Compound & Symmetry & Method & net spin moment [μ_B/atom] \\
\hline
AuY$_{3}$Zn & Cmcm & r²SCAN & 0.00 \\
ZnNi2O4 & I41/a & r2SCAN+U & 0.29 \\
CaCoSr & C2/m & r2SCAN+rVV10 & 0.00 \\
AgKPuS$_{3}$ & Cmcm & r2SCAN+rVV10 & 0.00 \\
Y6AsO12 & R-3 & r²SCAN & 0.05 \\
Ce3TiSb5 & P63/mcm & r2SCAN+rVV10 & 0.33 \\
EuNi$_{2}$P$_{4}$ & Fddd & r²SCAN & 0.00 \\
B$_{2}$CFe$_{2}$Y$_{2}$ & C2/m & r²SCAN & 0.00 \\